Calculated properties

[HSE06+D3(BJ)] CdSb2Se4 in C2/m, Bi substituting for Sb, 1 in 12: calculated maximum gap around the Fermi energy = 0.882 eV, calculated E_LUMO − E_HOMO = 0.882 eV
[PBEsol+SOC] BaAg2SiSe2Te2 in Fmm2, (1 1 0)-oriented surface, slab thickness = 10.9 Å: CBM depth below vacuum = 3.79 eV